Calculated properties

Calculations on the band of the twist of NH2 bonded to two Si (mixed with the Mo-N stretch of N bonded to Mo and Si; the higher in wavenumber of 2 such; one mode per cell) at the reacting site after the step N-MoF5* + N2H4 → N-MoF4(NHNH2)* + HF (earlier: MoF6 binds at N-H and loses F as HF; one surface proton had also moved) on β-Si3N4(0001) with 6.0 NH2 and 6.0 NH per nm² (1.5 nm² cell) with r2SCAN+rVV10 (remark: the product may have lower forms) yield a portion of the band attributable to the stated motion of 49 %.

Calculations on the band of the rock of SiH3 bonded to C (mixed with the motion of the slab's own bonds; the lower in wavenumber of 2 such; one mode per cell) at the reacting site after the step SiH4(g) → SiH3* + H* (at two bonded surface atoms (bare Si and bare C)) on otherwise H-covered 4H-SiC(11-20) (1.1 nm² cell) with r2SCAN+rVV10 (remark: the product may have lower forms; less sure, as it couples to atoms that were held) yield a portion of the band attributable to the stated motion of 63 %.

With r2SCAN+rVV10, we obtain for the band of the Hf-Cl stretch of Cl bonded to Hf (the higher in wavenumber of 2 such; one mode per cell) at the reacting site after the step O-HfCl3* + N2H4 → O-HfCl2(NHNH2)* + HCl (earlier: HfCl4 binds at O-H and loses Cl as HCl) on hydroxylated α-cristobalite SiO2(101) (single silanols, 4.9 OH/nm²) (lateral cell size 1.6 nm²) (remark: the product may have lower forms; less sure, as it couples to atoms that were held) a portion of the band attributable to the stated motion of 68 %.

With r2SCAN+rVV10, we obtain for the band of the wag of SiH2 bonded to two Si (mixed with the twist of SiH2 bonded to two Si; one mode per cell) at the reacting site after the step Si2H6(g) → Si2H5* + H* (at the two atoms of one dimer (bare Si and bare Si)) on Si(001)-2×1 with adsorbed H on all spectator sites (lateral cell size 2.4 nm²) (remark: the product may have lower forms) a portion of the band attributable to the stated motion of 63 %.